DFT-r2SCAN gives BiPtF7 (P21/c) a heat of formation of -2.0 eV/atom.
DFT-r2SCAN gives Ca8MgRh2 (C2/m) a heat of formation of -0.2 eV/atom.
DFT-r2SCAN gives HoCoC2 (Amm2) a heat of formation of -0.4 eV/atom.
DFT-r2SCAN predicts that CoNb4Se8 (P63/mmc) has a heat of formation of -1.0 eV/atom.